Calculations on Cs2GaAlH4 (Amm2, No. 38) with r2SCAN yield a magnetic moment of 0.00 μB per atom.

With r2SCAN+rVV10, we obtain for Ta5NbS4 (Aem2, No. 39) an energy above competing phases of 9 meV/atom and a cohesive energy of 6.97 eV/atom.

Calculations on Ba2Au (Fm-3m, No. 225) with r2SCAN+rVV10 yield a formation energy of -0.50 eV per atom.

Calculations on YPtSi (P6_3/mmc, No. 194) with PBE yield a formation energy of -1.16 eV per atom.